{"compound": "face-centered cubic Ir", "system": "(001) slab, 15.3 Å thin film", "method": "PBE", "density of states within about 0.2 eV of the Fermi level [states/eV per atom]": 1.050}
{"compound": "Zn6S3SeTe2", "space_group": "Pmm2", "system": "neutral hydrogen interstitial, 24 atoms per supercell", "method": "PBEsol", "remark": "doubtful: the moment doesn't fit the electron count, so bands are partly filled on this k-mesh", "net spin moment of the cell [μB]": 0.875, "largest spin moment on one atom [μB]": 0.156}
{"compound": "HfNbZr2O8", "space_group": "Fmm2", "system": "neutral niobium-on-zirconium antisite, 24 atoms per supercell", "method": "PBEsol", "remark": "doubtful: the average over energy may be far from the value at the Fermi level itself, and can even change the other way", "density of states within about 0.4 eV of the Fermi level [states/eV per atom]": 0.401}
{"compound": "ordered InBr0.5I0.5", "space_group": "C2/m", "method": "PBE", "hole mass (harmonic mean over directions) [m_e]": 0.236}
{"compound": "Nb3B2", "space_group": "P4/mbm", "system": "(100) slab, 6.2 Å thin film", "method": "LDA", "remark": "doubtful: it includes the strain energy of another functional's geometry", "surface energy [J/m2]": 3.60}
{"compound": "Pb3Sn2S5", "space_group": "C2/m", "system": "(010) slab, 8.4 Å thin film", "method": "PBE", "surface energy [J/m2]": 0.19}
{"compound": "body-centered cubic Mo", "system": "substitutional tin impurity, on 1 of 32 sublattice sites", "method": "r2SCAN", "lattice constant a [Å]": 3.163, "mean distance from the doped site to its 8 nearest neighbours [Å]": 2.814, "change in volume per atom [%]": 0.813}
{"compound": "NiTi2", "space_group": "Fm-3m", "system": "(111) slab, 13.3 Å thin film", "method": "PBE", "remark": "doubtful: it includes the strain energy of another functional's geometry", "surface energy [J/m2]": 1.53}
{"compound": "CoCl2", "space_group": "C2/m", "system": "neutral chlorine-site vacancy, supercell of 36 atoms, under cobalt-rich conditions", "method": "rVV10", "formation energy [eV]": 1.20}
{"compound": "ZrTi5N6", "space_group": "C2/m", "system": "(100) slab, 6.4 Å thin film", "method": "PBEsol", "surface energy [J/m2]": 1.71}
{"compound": "Co2Cu", "space_group": "P2/m", "system": "(001) slab, 6.1 Å thin film", "method": "PBE", "density of states within about 0.2 eV of the Fermi level [states/eV per atom]": 0.962, "spin polarisation near the Fermi level [%]": -68.65, "largest spin moment on one atom [μB]": 1.715}
{"compound": "TaTiC2", "space_group": "P4/mmm", "system": "(110) slab, 10.9 Å thin film", "method": "revPBE", "remark": "doubtful: it includes the strain energy of another functional's geometry", "surface energy [J/m2]": 1.47}
{"compound": "VNiSi", "space_group": "F-43m", "system": "(110) slab, 7.7 Å thin film", "method": "PBEsol", "mean distance to the nearest neighbour [Å]": 2.294, "distance between the film's outermost nuclei [Å]": 5.900, "shortest distance between two atoms [Å]": 2.249}
{"compound": "wurtzite AlN", "space_group": "P63mc", "system": "(10-10) surface, 10.8 Å film", "method": "HSE06@PBE", "ionization potential [eV]": 6.53, "measured": "AlN (P63mc): ionisation energy 9.5 eV (air-exposed epitaxial film, unchanged after sputter and anneal, synchrotron ARUPS)"}
{"compound": "Hg4ZnTe5", "space_group": "Cm", "system": "neutral Hg vacancy (site 3 of 4), 30-atom cell, from the pure elements", "method": "PBEsol", "remark": "doubtful", "formation energy [eV]": 1.36}
{"compound": "emplectite (CuBiS2)", "system": "(010) slab, 5.8 Å thin film", "method": "PBEsol", "surface energy [J/m2]": 0.46}
{"compound": "r-TiAl2", "system": "neutral carbon interstitial, 24 atoms per supercell", "method": "PBE", "largest shift of a host atom [Å]": 0.102}
{"compound": "ordered KI0.25Cl0.75", "space_group": "Pm-3m", "system": "neutral oxygen interstitial, 32 atoms per supercell", "method": "rSCAN", "calculated widest gap near the Fermi level [eV]": 2.989, "calculated gap between filled and empty levels [eV]": 2.989}
{"compound": "GeBiSbTe4", "system": "neutral Te vacancy (next to 3 Bi and 3 Ge) in a sheet, 28-atom cell", "method": "PBE", "remark": "doubtful", "electron affinity [eV]": 4.32}
{"compound": "HfTiO4", "space_group": "Pc", "system": "(010) surface, 14.2 Å film", "method": "vdW-DF-cx", "electron affinity [eV]": 4.87}
{"compound": "GeSi2N4", "space_group": "Pm", "system": "substitutional carbon impurity at the nitrogen site (site 2 of 8), on 1 of 16 sublattice sites", "method": "PBEsol", "calculated widest gap near the Fermi level [eV]": 1.944, "calculated gap between filled and empty levels [eV]": 0.261}
{"compound": "MnFeNi2", "space_group": "I-4m2", "system": "(100) surface, 7.1 Å film", "method": "PBEsol", "remark": "doubtful: it includes the strain energy of another functional's geometry", "surface energy [J/m2]": 2.46}
{"compound": "CoNiSi4", "space_group": "R-3m", "system": "(11-20) slab, 7.5 Å thin film", "method": "PBEsol", "surface energy [J/m2]": 1.76}
{"compound": "FeBr3", "space_group": "R-3", "system": "two-dimensional (2D) nanosheet, number of layers: 2", "method": "PBE", "calculated band gap [eV]": 0.17}